Simulation summary

| compound | symmetry | system | theory | result |
|---|---|---|---|---|
| TiNbB2 | Amm2, No. 38 | (010) face, slab thickness = 6.6 Å | GGA-PBE | N(E) within ~0.2 eV of EF 0.778 states/eV per atom |
| MnNi2Al | Fm-3m, No. 225 | - | GGA-PBEsol | N(E) within ~0.2 eV of EF 0.656 states/eV per atom; average electron speed at the Fermi level 4.363 10⁵ m/s; spin polarisation near the Fermi level -33.02 %; maximum atom-resolved spin moment 3.215 μB |